DFT results

Sm2O2Se [P-3m1] by DFT-r2SCAN (remark: 4f levels left out) -> mass per unit volume 7.34 g/cm³